Calculations on Cl4Cs2F2Rh (space group C2/m) with r²SCAN+rVV10 yield a magnetisation of 0.048 T.
Calculations on TlAtBr$_2$ (space group R$\bar{3}$m, #166) with r²SCAN+rVV10 yield an electrons per atom (filled shells, Tl 6s) of 2.0, a band centre from the valence band top (filled shells, Tl 6s) of -4.06 eV, an electrons per atom (filled shells, Tl 6p) of 0.8, an electrons per atom (filled shells, At 6p) of 4.8, a band centre from the valence band top (filled shells, At 6p) of -1.27 eV and an electrons per atom (filled shells, Br 4p) of 5.3.
Calculations on barium palladium oxide (Ba$_4$PdO$_6$) (space group R$\bar{3}$c, #167) with DFT (r2SCAN) yield a bulk modulus of 84 GPa.
Calculations on Zr4ZnAl (space group I422) with DFT (r2SCAN) yield a width of hyperbolic range of 0.00 eV and a mean interband ε2 from 800 to 2500 nm of 53.